DFT results

According to r2SCAN+rVV10, a near-interface Si dangling-bond defect backed by one Si and two O in SiO2 on Si(110) (1.4 Å into the amorphous SiO2 from interface 1, total charge 0, reaction: Si-Cl + H2O → Si-OH + HCl) (remark: one path at one site in one model; a higher saddle may be missing; not checked against measurements) has a saddle-point energy measured from the neutral passivated site and a gas-phase H2O molecule at infinite separation of 0.61 eV.